Simulation summary

Q: What does r2SCAN+rVV10 give for SrMn2Sb2 in P-3m1?
A: The V/N is 28 A^3/atom.

Q: What does DFT-r2SCAN give for Ti3In in I4/mmm?
A: The In-site V_zz is 1.99 ×10²¹ V/m², the asymmetry parameter of the electric field gradient at In is 0.23, the In quadrupolar coupling magnitude is 37.1 MHz and the highest In NQR frequency is 6.15 MHz.

Q: What does r2SCAN+rVV10 give for TlIn4Br5 in Immm?
A: The V/N is 35 A^3/atom.

Task: estimate the DFT-r2SCAN result for NpPtSb in F-43m.
Answer: highest spin moment in any atom-centred sphere 3.60 μB